B2 CsBr: theory against experiment

C12
- calculated, r2SCAN: 8.01 GPa
- calculated, revPBE: 1.9 GPa
- calculated, r²SCAN+D3: 9.1 GPa
- calculated, revPBE+D3: 4.9 GPa
- calculated, PBE: 5 GPa
- calculated, rev-vdW-DF2: 8.8 GPa
- calculated, AM05: 4.5 GPa
- calculated, r²SCAN0: 8 GPa
- calculated, SCAN: 8.6 GPa
- calculated, PBEsol: 8.19 GPa
- calculated, HSE06: 5.7 GPa
- calculated, vdW-DF3-opt2: 9.9 GPa
- calculated, PBE0: 5.7 GPa
- calculated, LDA: 13.41 GPa
- lab: 7.8 GPa (single crystal, 298 K, adiabatic)
- lab: 8.4 GPa (CsCl type, single crystal, 298 K)

C44
- calculated, WC: 9.39 GPa
- calculated, PBE: 4.67 GPa
- calculated, PBE0: 5.7 GPa
- calculated, BLYP: 2.4 GPa
- calculated, HSE06: 5.5 GPa
- calculated, PBEsol: 8.37 GPa
- calculated, r2SCAN: 8.35 GPa
- calculated, MS2: 7.4 GPa
- calculated, RPBE: 1.4 GPa
- calculated, PBE+D3: 7.4 GPa
- calculated, LDA: 12.59 GPa
- calculated, r²SCANh: 8.2 GPa
- calculated, optB86b-vdW: 10.1 GPa
- calculated, BEEF-vdW: 4.2 GPa
- lab: 7.5 GPa (CsCl type, single crystal, 298 K)

LO phonon
- calculated, BLYP: 92.3 cm⁻¹
- calculated, r²SCAN+rVV10: 115 cm⁻¹
- calculated, PBE: 99.6 cm⁻¹
- calculated, r²SCANh: 110 cm⁻¹
- calculated, r2SCAN: 109 cm⁻¹
- calculated, HSE06: 104 cm⁻¹
- calculated, revPBE+D3: 105 cm⁻¹
- calculated, revPBE: 90.9 cm⁻¹
- calculated, HSE06+D3: 116 cm⁻¹
- calculated, PBE0: 104 cm⁻¹
- calculated, LDA: 118 cm⁻¹
- calculated, PBEsol: 109 cm⁻¹
- calculated, r²SCAN0: 111 cm⁻¹
- calculated, B3LYP: 97.7 cm⁻¹
- lab: 116 cm⁻¹
- lab: 113 cm⁻¹ (CsCl type)